1. Ir(111) (clean surface), surface Ir atom (bonded to 9 Ir, and to Al of the adsorbate; level with the adsorbate-free surface's top heavy atom; one of 2 alike) beside the adsorbed product of the step AlCl3 → AlCl2* + Cl*, coverage 0.98 per nm²: PBEsol ΔSCF on r²SCAN+rVV10 geometries (remark: its lab check passed, but had no case like this; the product may have lower forms) binding energy E_b of the iridium 4f7/2 level with respect to the Fermi energy after calibration to one experimental line 60.31 eV, Ir 4f7/2 BE shift from the substrate signal -0.50 eV